Relaxed structures from a DFT study of the aqueous equilibrium [Pt(OH)4(H2O)2] + C6H5N3 ⇌ [Pt(C6H5N3)(OH)4(H2O)] + H2O; ligand, in any protonation state: benzotriazole

They can include metastable forms and fragments. Learned potentials proposed many of the starting structures.

A dissolved species (6 C, 11 H, 3 N, 5 O and 1 Pt atoms, singlet), relaxed in B3LYP-D4 in a continuum of water:
26
pbc="F F F"
Pt -0.296 0.125 -1.964
C -0.593 -0.259 2.258
C -0.044 -0.355 3.546
C 1.339 -0.314 3.617
C 2.149 -0.183 2.456
C 1.606 -0.088 1.185
C 0.201 -0.13 1.1
N -0.681 -0.067 0.043
N -1.908 -0.147 0.467
N -1.873 -0.261 1.78
H -0.675 -0.455 4.43
H 1.826 -0.384 4.592
H 3.234 -0.156 2.574
H 2.224 0.014 0.296
O 0.034 0.339 -3.91
O -1.816 1.585 -2.095
O 1.142 -1.21 -1.878
O 0.992 1.628 -1.568
O -1.612 -1.356 -2.338
H -2.75 -0.335 2.299
H 0.764 -0.268 -4.116
H -1.407 2.47 -2.139
H -2.329 1.486 -2.918
H 0.682 -2.059 -1.989
H 1.381 1.851 -2.428
H -1.588 -1.471 -3.301

A dissolved species (6 C, 11 H, 3 N, 5 O and 1 Pt atoms, singlet), relaxed in B3LYP-D4 in a continuum of water:
26
pbc="F F F"
Pt 1.879 -0.513 0.179
C -1.785 1.233 -1.055
C -3.165 1.51 -0.961
C -3.857 0.924 0.085
C -3.205 0.077 1.026
C -1.851 -0.208 0.948
C -1.143 0.387 -0.116
N 0.16 0.353 -0.519
N 0.291 1.122 -1.607
N -0.846 1.659 -1.956
H -3.658 2.162 -1.686
H -4.927 1.112 0.199
H -3.795 -0.361 1.835
H -1.354 -0.856 1.667
O 0.968 -1.488 1.619
O 3.583 -1.362 0.766
O 1.583 -2.128 -1.147
O 2.217 1.009 1.367
O 2.828 0.515 -1.398
H 1.686 -1.996 2.036
H 3.981 -0.745 1.402
H 0.819 -2.668 -0.869
H 2.349 -2.731 -1.131
H 1.745 0.798 2.19
H 3.443 1.193 -1.061
H 2.055 1.003 -1.812

A dissolved species (6 C, 11 H, 3 N, 5 O and 1 Pt atoms, singlet), relaxed in B3LYP-D4 in a continuum of water:
26
pbc="F F F"
Pt 0.055 1.929 -0.519
C -0.757 -1.884 1.176
C -0.503 -3.253 1.354
C 0.582 -3.761 0.658
C 1.385 -2.944 -0.185
C 1.132 -1.593 -0.361
C 0.033 -1.066 0.342
N -0.518 0.195 0.42
N -1.549 0.195 1.214
N -1.704 -1.032 1.67
H -1.126 -3.87 2.003
H 0.831 -4.82 0.756
H 2.227 -3.401 -0.709
H 1.745 -0.967 -1.005
O -0.09 2.981 1.192
O -1.967 2.354 -0.949
O 0.612 3.578 -1.47
O 1.936 1.545 -0.096
O 0.117 0.921 -2.269
H -2.471 -1.232 2.314
H 0.77 2.875 1.63
H -2.065 3.298 -1.176
H -2.21 1.867 -1.761
H 0.633 4.269 -0.788
H 2.424 2.271 -0.52
H 0.476 1.545 -2.919

A dissolved species (6 C, 11 H, 3 N, 5 O and 1 Pt atoms, singlet), relaxed in B3LYP-D4 in a continuum of water:
26
pbc="F F F"
Pt -1.982 -0.372 -0.203
C 2.018 0.35 1.04
C 3.349 0.735 0.814
C 3.653 1.123 -0.481
C 2.676 1.13 -1.514
C 1.363 0.75 -1.29
C 1.042 0.354 0.022
N -0.123 -0.082 0.617
N 0.076 -0.341 1.876
N 1.342 -0.089 2.143
H 4.09 0.726 1.614
H 4.673 1.434 -0.72
H 2.975 1.445 -2.516
H 0.616 0.753 -2.08
O -1.212 -1.282 -1.835
O -2.116 -2.24 0.773
O -3.806 -0.675 -0.929
O -2.803 0.562 1.381
O -1.859 1.342 -1.157
H -2.83 -2.763 0.363
H -2.297 1.975 -0.563
H -3.759 0.567 1.215
H -3.671 -0.998 -1.834
H -0.717 -2.057 -1.528
H 1.691 -0.233 3.092
H -2.39 -2.113 1.701

A dissolved species with 12 outer waters (6 C, 35 H, 3 N, 17 O and 1 Pt atoms, singlet), relaxed in B3LYP-D4 in a continuum of water:
62
pbc="F F F"
Pt 0.572 0.374 -0.698
C 0.65 -0.065 3.503
C 1.29 -0.321 4.728
C 2.655 -0.554 4.662
C 3.363 -0.532 3.428
C 2.732 -0.281 2.22
C 1.346 -0.046 2.276
N 0.393 0.225 1.319
N -0.779 0.366 1.869
N -0.645 0.203 3.166
H 0.738 -0.333 5.668
H 3.207 -0.759 5.581
H 4.438 -0.72 3.439
H 3.273 -0.265 1.277
O 0.691 0.529 -2.702
O -0.656 2.048 -0.629
O 1.78 -1.203 -0.741
O 2.145 1.61 -0.478
O -1.052 -0.836 -0.852
H -1.516 0.248 3.756
H 1.524 0.112 -2.992
H -0.09 2.855 -0.81
H -1.362 2.075 -1.36
H 1.27 -1.962 -0.399
H 2.928 1.232 -0.931
H -1.196 -1.022 -1.799
O -1.617 -3.067 2.725
H -1.043 -2.675 3.4
H -1.076 -3.063 1.894
O -2.344 2.417 -2.56
H -1.656 2.572 -3.242
H -2.842 1.606 -2.826
O 1.128 3.901 -1.345
H 0.92 3.756 -2.292
H 1.7 3.121 -1.095
O -0.236 -3.02 0.372
H -0.427 -3.81 -0.155
H -0.658 -2.255 -0.122
O 4.545 0.798 -1.803
H 4.169 0.04 -2.309
H 5.159 0.396 -1.171
O -3.847 -1.46 2.339
H -3.732 -1.003 1.475
H -3.057 -2.046 2.43
O -3.709 0.058 -2.985
H -3.765 -0.098 -2.018
H -2.907 -0.431 -3.271
O -3.084 0.159 4.377
H -3.482 -0.376 3.638
H -3.553 1.008 4.366
O 0.117 2.882 -3.798
H 0.424 2.92 -4.716
H 0.404 1.991 -3.447
O 3.062 -1.134 -3.031
H 2.588 -1.366 -2.182
H 3.252 -1.967 -3.487
O -3.497 -0.137 -0.126
H -2.536 -0.334 -0.328
H -3.513 0.805 0.102
O -1.244 -0.958 -3.773
H -0.468 -0.402 -3.478
H -0.876 -1.805 -4.062

A dissolved species with 12 outer waters (6 C, 35 H, 3 N, 17 O and 1 Pt atoms, singlet), relaxed in B3LYP-D4 in a continuum of water:
62
pbc="F F F"
Pt 0.719 -0.241 0.946
C -2.782 1.844 -0.12
C -4.05 2.394 0.161
C -4.459 2.38 1.484
C -3.637 1.839 2.512
C -2.39 1.294 2.249
C -1.972 1.3 0.904
N -0.846 0.861 0.263
N -0.962 1.124 -1.035
N -2.101 1.708 -1.3
H -4.671 2.811 -0.634
H -5.433 2.795 1.752
H -4.004 1.857 3.541
H -1.767 0.885 3.041
O -0.533 -1.333 2.046
O 2.273 -1.36 1.57
O 0.42 -1.632 -0.543
O 1.031 1.03 2.435
O 2.082 0.844 -0.16
H -0.125 -2.226 2.092
H 2.606 -0.943 2.383
H -0.46 -1.577 -1.019
H 1.178 -1.8 -1.208
H 0.632 0.637 3.238
H 2.268 1.769 0.192
H 1.85 0.956 -1.143
O -1.11 -1.183 -4.397
H -1.335 -1.684 -3.595
H -1.54 -0.301 -4.264
O 4.245 -1.528 -0.285
H 4.61 -0.639 -0.407
H 3.549 -1.42 0.419
O 2.742 3.229 0.747
H 3.178 2.892 1.569
H 3.455 3.604 0.208
O 1.321 1.284 -2.586
H 0.399 1.175 -2.247
H 1.457 0.569 -3.251
O -2.916 -1.969 0.943
H -3.093 -2.873 1.244
H -2.056 -1.714 1.375
O -0.232 -0.462 4.586
H 0.451 -1.011 4.999
H -0.418 -0.899 3.715
O 2.339 -2.219 -2.127
H 2.257 -1.692 -2.952
H 3.128 -1.899 -1.625
O -2.349 1.271 -4.041
H -2.329 1.538 -3.084
H -1.886 1.982 -4.51
O 1.562 -0.804 -4.353
H 1.921 -0.721 -5.249
H 0.587 -0.98 -4.451
O 1.087 -3.69 2.19
H 1.668 -2.924 1.942
H 1.02 -4.226 1.386
O -2.025 -1.704 -1.583
H -2.444 -1.882 -0.697
H -2.372 -0.836 -1.84
O 3.5 1.868 2.986
H 2.611 1.445 2.82
H 4.151 1.185 2.766
